First-principles data

a-SiO2 with a surface OH coverage of 4.1 per nm², Hf(NO3)4 adsorbed, surface cell area 1.45 nm², p = 10 Pa by transition-state theory on optB88-vdW//r2SCAN+rVV10 (remark: not checked against measurements; one patch of a glass that a learned potential made; the slab has a lower form) → log10 of the equilibrium site occupancy (fraction of sites) by the intact molecule at 250 °C, neglecting reactions -1.3